DFT results

Within MACE-MPA-0 (machine-learned potential), GaB5Sb5As [Cm] is found to have a volume of 19 Å^3/atom.